Calculated properties

| Compound | Space group | Functional | Result |
|---|---|---|---|
| BaFeF5 | C2/c | HSE06 hybrid DFT | sizes of the largest moments within atomic spheres (Fe) 4.10 μB; sizes of the largest moments within atomic spheres (F) 0.10 μB |
| KPu₂F₈ (potassium plutonium fluoride) | C2/m, No. 12 | r2SCAN meta-GGA | volume 15.1 Å³/atom |
| ScMg3Au2 | Pmc21 | r2SCAN meta-GGA | mean Bader charge (Sc) 1.57 e; mean Bader charge (Mg) 1.50 e; mean Bader charge (Au) -3.04 e |
| CsRbZnI₄ (cesium rubidium zinc iodide) | P2₁/m, No. 11 | r2SCAN+rVV10 | field gradient Vzz (Cs) 2.28 ×10²¹ V/m²; field gradient's asymmetry (Cs) 0.32; quadrupole coupling size (Cs) 0.189 MHz; highest NQR line (Cs) 0.040 MHz; field gradient Vzz (Rb) -2.07 ×10²¹ V/m²; field gradient's asymmetry (Rb) 0.92 |
| SrAgAs (strontium silver arsenide) | P2₁/m, No. 11 | HSE06 hybrid DFT | calculated band gap 0.00 eV |
| KLiSb₂Cl₈ | P1̄, No. 2 | r2SCAN+rVV10 | electrons per atom (filled shells, K 3p) 6.0; band centre from the valence band top (filled shells, K 3p) -11.73 eV; electrons per atom (filled shells, Sb 5s) 1.9; band centre from the valence band top (filled shells, Sb 5s) -7.11 eV; electrons per atom (filled shells, Sb 5p) 2.0; electrons per atom (filled shells, Cl 3p) 5.5 |
| Co-Ni-Pd compound Co₂NiPd₆ | Fmmm, No. 69 | r2SCAN meta-GGA | volume 13.8 Å³/atom |
| LiScPtAl | F-43m | r2SCAN meta-GGA | permittivity at 633 nm (ε1) 16; permittivity at 633 nm (ε2) 1.8 |